Task: estimate the PBEsol on HSE06 geometries result for interstitial Fe in zinc-blende GaAs in F-43m (charge +1, spin 3/2, about C3v symmetry, nucleus: As with 4 Ga at 2.39 to 2.46 Å, 5.01 Å from the atom with the most spin).
Answer: quadrupole coupling eQVzz/h of ⁷⁵As 38.6 MHz and net spin on the atom (in its Voronoi cell) 0.015 electrons